Computed values

compound  functional  remark  magnetic moment [μB/atom]
CsCl-type TiAu  DFT-PBE  doubtful  0.49